When molybdenum zinc carbide (Mo2ZnC) (space group R-3m, #166) is calculated with SevenNet-0 (machine-learned potential), the G_Hill is 59.98 GPa, the VRH Young's modulus is 161.8 GPa, the elastic stiffness coefficient c11 is 286.1 GPa, the elastic stiffness coefficient c12 is 129.8 GPa, the elastic stiffness coefficient c13 is 125.4 GPa and the elastic stiffness coefficient c33 is 266.5 GPa.

When TiCo3Pt5 intermetallic (space group Imm2, #44) is calculated with r2SCAN, the DOS within ~0.2 eV of EF is 0.601 states/eV per atom, the spin polarization near the Fermi level is -40.84 % and the largest atomic spin magnetic moment is 2.076 Bohr magnetons.

When barium titanium antimonide (BaTiSb2) (space group Cmcm, #63) is calculated with r2SCAN, the volume per atom is 32 Å3/atom.

We ran MACE-MPA-0 (machine-learned potential) on Ti2NiAl3 intermetallic (space group R-3m, #166) and found that its E_f is -0.5 eV/atom.

When alpha2-trititanium aluminide ((10-10) plane strained biaxially by -1.2%) is calculated with HSE06, the ΔE vs. the undeformed cell is 2.911 meV atom⁻¹ and the mean in-plane stress (negative in compression) is -2.736 GPa.

We ran PBEsol on MgBeZn2S4 (space group I-42m) and found that its E_f is -1.0 eV/atom.

When MoSeTe (space group Cm, #8) ((100) plane strained biaxially by -1.5%) is calculated with HSE06@PBE, the calculated direct gap Eg,dir is 1.264 eV.

When CoAg5Al intermetallic (space group I4mm, #107) is calculated with PBEsol+DMFT, the calculated bandgap is 0.0 eV.

When Cd2Hg2Se3S (space group Pm, #6) is calculated with SevenNet-0 (machine-learned potential), the bulk modulus is 45 GPa.

We ran r2SCAN on cadmium aluminate (CdAl2O4) (space group P2_1/m, #11) (biaxially strained by +2% in the (001) plane, cell otherwise fixed) and found that its ΔE vs. the undeformed cell is 10.92 meV atom⁻¹ and its mean in-plane stress (negative in compression) is 8.565 GPa.

When hafnium nickel boride (Hf2Ni6B) (space group Fm-3m, #225) is calculated with vdW-DF2, the calculated bandgap is 0.0 eV.

We ran PET-OMat-S (machine-learned potential) on hafnium vanadium silicide (HfVSi) (space group P-62m, #189) and found that its elastic stiffness coefficient c44 is 115.1 GPa, its νH is 0.285, its longitudinal wave speed cL in a polycrystal is 5.512 km/s, its polycrystalline shear wave velocity is 3.024 km/s and its elastic Debye temperature θD is 397.6 K.